DFT results

[r2SCAN] W adatom on the bcc W(310) surface, unreconstructed surface, larger 156-site supercell (remark: not checked against measurements): formation energy with respect to the bulk = 0.29 eV
[rev-vdW-DF2] adsorbed CH₃N(CH₂)CH₂CHN(CH₂)CH₃ on Co/Si-terminated CoSi(100) (remark: this method missed its lab check): formation energy referenced to gas-phase CH₄, NH₃ and H₂ = 5.20 eV
[r2SCAN+rVV10//rev-vdW-DF2] adsorbed Ti(NH₂)I₄ on N/Ti-terminated TiN(100) (remark: the same calculation in rev-vdW-DF2 missed its lab check): formation energy relative to Ti(s), HI(g), NH₃(g) and H₂(g) = -9.52 eV
[optB88-vdW//rev-vdW-DF2] ZnCl(ads) on Mo(110) (remark: the same calculation in rev-vdW-DF2 missed its lab check; some starts fell apart, so it may be short-lived): formation energy (reference species: Zn(s), HCl(g), H₂(g)) = -1.98 eV
[RPBE//rev-vdW-DF2] CH3NHCH2 adsorbed on Ir(111) (remark: the same calculation in rev-vdW-DF2 missed its lab check): formation energy referenced to gas-phase CH₄, NH₃ and H₂ = 1.90 eV
[optB88-vdW//rev-vdW-DF2] SiH₂OCH(CH₂N(CH₃)₂)(CH₃) adsorbed on the mixed Ni/Si-terminated NiSi(111) surface (remark: the same calculation in rev-vdW-DF2 missed its lab check): formation energy with gas-phase CH₄, NH₃, H₂O, SiH₄ and H₂ molecules as reference = 2.07 eV
[rev-vdW-DF2] CH2N(CH2)CHCH adsorbed on Ni-terminated δ-Ni2Si(100) (axes b < a < c) (remark: this method missed its lab check): formation energy referenced to gas-phase CH₄, NH₃ and H₂ = 4.63 eV
[r2SCAN+rVV10//rev-vdW-DF2] cyclic adsorbate cyclo[SiSiSi] on a Rh(211) slab (remark: the same calculation in rev-vdW-DF2 missed its lab check; an adsorbate's atoms are at most weakly bonded to each other; some starts fell apart, so it may be short-lived; the slab's lower magnetic state isn't used): reaction energy of formation from gaseous SiH₄ and gaseous H₂ = -3.32 eV
[HISS] oxygen vacancy near the a-HfO₂/a-In₂O₃ interface, 1.3 Å deep in a-In₂O₃ from interface 1, bonded to 1 Hf and 3 In, for EF at the valence band edge of a-In₂O₃ and O₂ molecules as the reservoir (remark: one site in one model; a nearby site is lower; a lower state of another sort isn't counted; a lower structure may be missing; not checked against measurements): formation energy, charge state +2 = -3.52 eV
[r2SCAN+rVV10//rev-vdW-DF2] AlBrI adsorbed on Al-terminated Al3Ti(110) (remark: the same calculation in rev-vdW-DF2 missed its lab check): formation energy relative to Al(s), HBr(g), HI(g) and H₂(g) = -3.73 eV
[r2SCAN] V_Si defect in the near-interface region of SiO₂-on-Si₀.₇₅Ge₀.₂₅(001) with Si₀.₇₅Ge₀.₂₅ pseudomorphically strained to Si, 8.9 Å into the Si0.75Ge0.25 from interface 2, at a site bonded to 1 Ge + 3 Si, Fermi level at the VBM of Si0.75Ge0.25, against Si (remark: one site in one model; a nearby site is lower; a lower state of another sort isn't counted; not converged with the cell's size; not checked against measurements): formation energy, charge state -1 = 3.88 eV, formation energy, charge state -2 = 4.26 eV
[HSE06] interstitial O in amorphous In-Ga-Zn-O with an In:Ga:Zn atomic ratio of 2:1:1, site whose q = 0 optimized structure is a peroxide, cation distances 2.01 Å (Ga) and 2.18 Å (In) for one O, 2.20, 2.21 and 2.60 Å (all In) for the other, n-type limit with EF at the CBM, ½O₂ reservoir (remark: a learned potential made the glass; not checked against measurements, and a related check on crystals missed; one site in one model): formation energy of the defect in the 0 charge state = 0.96 eV, formation energy of the defect in the -2 charge state = -0.27 eV
[optB88-vdW//rev-vdW-DF2] SiI2OCH3 adsorbed on Si-terminated ZrSi2(021) (axes c < a < b) (remark: the same calculation in rev-vdW-DF2 missed its lab check): formation energy with gas-phase CH₄, H₂O, SiH₄, HI and H₂ molecules as reference = -2.92 eV
[HISS] nitrogen-on-oxygen substitutional defect in amorphous indium-gallium-zinc oxide (In:Ga:Zn molar ratio of 3:2:1), O site, pre-defect bonds 1.98/2.11 Å to Ga and 2.12/2.19 Å to In, EF = EC, vs. ½N₂ and ½O₂ (remark: a learned potential made the glass; not checked against measurements, and a related check on crystals missed; a single hole may be bound too weakly; one site in one model): formation energy of the defect in the 0 charge state = 4.96 eV
[r2SCAN+rVV10//rev-vdW-DF2] Ru(CH2C(CH)CH2) adsorbed on Ru/Si-terminated CsCl-type RuSi(110) (remark: the same calculation in rev-vdW-DF2 missed its lab check): formation energy (reference species: Ru(s), CH₄(g), H₂(g)) = 5.39 eV
[r2SCAN+rVV10//rev-vdW-DF2] SiN(CH₃)₂ adsorbed on Si-terminated IrSi(011) (axes b < a < c) (remark: the same calculation in rev-vdW-DF2 missed its lab check): E_f (vs. CH₄(g), NH₃(g), SiH₄(g), H₂(g)) = 0.09 eV
[DD-PBE0] peroxide-type STH defect (q = +2) in a-InGaZnO (In/Ga/Zn = 1/1/2), in a few-Å radius around an O site at the VB edge (original nearest neighbors Ga 1.84 Å, Zn 1.91 Å, Zn 1.97 Å), EF at the CB edge, perfect film as reference (remark: a learned potential made the glass; not checked against measurements, and a related check on crystals missed; one site in one model): formation energy of the defect in the +2 charge state = 4.32 eV
[r2SCAN] F on O's site in amorphous InGaZnO4, at an O site originally bonded to In at 2.05 Å, In at 2.06 Å, In at 2.12 Å, Fermi level at the conduction band minimum, against ½F2 and ½O2 (remark: a learned potential made the glass; not checked against measurements; one site in one model): formation energy of the defect in the +1 charge state = -1.01 eV
[rev-vdW-DF2] B2 adsorbed on Si-terminated MnP-type RhSi(011) (axes b < a < c) (remark: this method missed its lab check): reaction energy of formation from gaseous BH₃ and gaseous H₂ = -0.63 eV
[rev-vdW-DF2] NH₂ on EtCp-precovered Ru(0001) (1.3 EtCp/nm²), simulation cell of 1.59 nm² in the surface plane (remark: this method missed its lab check on clean surfaces): reaction energy of formation from gaseous NH₃ and gaseous H₂ = -0.63 eV
[RPBE//rev-vdW-DF2] cyclo[CCHCHCHCHCH] adsorbed on Si-terminated C49-TiSi2(021) (axes a < c < b) (remark: the same calculation in rev-vdW-DF2 missed its lab check): reaction energy of formation from gaseous CH₄ and gaseous H₂ = 7.44 eV
[DD-PBE0] self-trapped holes (a peroxide at charge +2) in amorphous In-Ga-Zn oxide (In:Ga:Zn = 5:1:6), on atoms within a few Å of an O site at the top of the valence band, originally bonded to Ga at 1.90 Å, Zn at 1.95 Å, Zn at 2.07 Å, In at 2.33 Å, Fermi level at the conduction band minimum, against the perfect film (remark: a learned potential made the glass; not checked against measurements, and a related check on crystals missed; one site in one model): formation energy of the defect in the +2 charge state = 3.42 eV
[DD-PBE0] chlorine-on-oxygen substitutional defect in amorphous indium-gallium-zinc oxide (In:Ga:Zn molar ratio of 2:2:1), fourfold oxygen site, In–O bonds of 2.21, 2.23, 2.29 and 2.44 Å before substitution, εF at the CBM, ½Cl₂ and ½O₂ as references (remark: a learned potential made the glass; not checked against measurements; one site in one model): formation energy of the defect in the +1 charge state = 1.52 eV, formation energy of the defect in the -1 charge state = 2.01 eV
[RPBE//rev-vdW-DF2] O atom adsorbed on the Pt(111) surface (remark: the same calculation in rev-vdW-DF2 missed its lab check): reaction energy of formation from gaseous H₂O and gaseous H₂ = 1.54 eV
[r2SCAN+rVV10//rev-vdW-DF2] CH₃CH₂CH₂CH₂ on the Sc/Si-terminated ScSi(010) surface (c < a < b setting) (remark: the same calculation in rev-vdW-DF2 missed its lab check): reaction energy of formation from gaseous CH₄ and gaseous H₂ = 2.00 eV
[r2SCAN] fluorine-on-oxygen substitutional defect in amorphous indium-gallium-zinc oxide (In:Ga:Zn molar ratio of 3:1:2), fourfold oxygen site, In–O bonds of 2.10, 2.18, 2.21 and 2.27 Å before substitution, εF at the CBM, ½F₂ and ½O₂ as references (remark: a learned potential made the glass; not checked against measurements; one site in one model): formation energy of the defect in the +1 charge state = -1.44 eV
[HSE06 (relaxed in HSE06)] interstitial F in amorphous Ga2O3, at a site where it rests at charge -1 as a fluoride ion, with F bonded to Ga at 1.83 Å, Ga at 2.23 Å, Fermi level at the conduction band minimum, against ½F2 (remark: a learned potential made the glass; not checked against measurements; one site in one model): formation energy of the defect in the -1 charge state = -4.03 eV
[rev-vdW-DF2] AlH(acac) on Cu(111), acac: acetylacetonate (remark: this method missed its lab check): formation energy relative to Al(s), CH₄(g), H₂O(g) and H₂(g) = 2.76 eV
[DD-PBE0] Cl on O's site in amorphous In-Ga oxide (In:Ga = 3:1), mean over sites, Fermi level at the conduction band minimum, against ½Cl2 and ½O2 (remark: a learned potential made the glass; not checked against measurements; the sites that gave a value needn't be typical; some sites trap no further electrons; some of its traps are shallow in r2SCAN, and may ionise in a larger cell): formation energy of the defect in the -1 charge state = 3.46 eV
[DD-PBE0] one N atom replacing one O atom in amorphous Ga-Zn oxide (Ga:Zn atomic ratio 1:5), relative to half a molecule each of N₂ and O₂, electron chemical potential at the CBM, O site with original nearest neighbours Ga at 1.82, 1.84 Å and Zn at 1.98 Å (remark: a learned potential made the glass; not checked against measurements, and a related check on crystals missed; a single hole may be bound too weakly; one site in one model): formation energy of the defect in the 0 charge state = 4.75 eV
[HSE06] interstitial O in amorphous In-Ga-Zn-O with an In:Ga:Zn atomic ratio of 4:1:1, at a site where it rests at charge 0 as a peroxide ion, with O bonded to In at 2.12 Å, In at 2.29 Å, and O bonded to Ga at 2.07 Å, In at 2.17 Å, In at 2.49 Å, Fermi level at the conduction band minimum, against ½O2 (remark: a learned potential made the glass; not checked against measurements, and a related check on crystals missed; a single hole may be bound too weakly; one site in one model): formation energy of the defect in the -1 charge state = 0.20 eV
[r2SCAN+rVV10//rev-vdW-DF2] Hf(HCl)(NH) adsorbed on Hf/N-terminated HfN(100) (remark: the same calculation in rev-vdW-DF2 missed its lab check; the program warned about an electronic state; some starts fell apart, so it may be short-lived): formation energy relative to Hf(s), HCl(g), NH₃(g) and H₂(g) = -0.19 eV